DFT results

η2-CuAl, palladium substituting for aluminum (Pd_Al) (next to 5 Al and 6 Cu), 1 out of 15
functional: HSE
substitution energy: -0.78 eV

Al5As3Sb2 in R3m, P substituting for As (site 1 of 3), 1 in 21
functional: PET-OMAD-S (machine-learned potential)
substitution energy: -0.14 eV